Computed values

We ran DFT-PBE on tetragonal TiCrN2 in P4/mmm and found that its average DOS within approximately ±0.2 eV of the Fermi level is 0.331 states/eV per atom, its mean Fermi speed is 5.636 10⁵ m/s, its spin polarization P close to the Fermi level is -11.05 % and its maximum local spin moment is 2.312 Bohr magnetons.

When the (11-20) surface of rhombohedral ordered CdSe0.5Te0.5 in R3m (d_slab = 4.5 Å) is calculated with MACE-MPA-0 (machine-learned potential), the E_surf is 0.16 J m⁻².

We ran HSE03 on the (10-10) surface of trigonal Sn3STe2 in P-3m1 (d_slab = 15.0 Å) (remark: doubtful: the step to a band edge, which was taken from another method's bands, may not hold here) and found that its calculated band-gap energy is 0.17 eV.

We ran PET-OMat-S (machine-learned potential) on hexagonal NbVN2 in P-6 and found that its volume is 10.7 Å³/atom.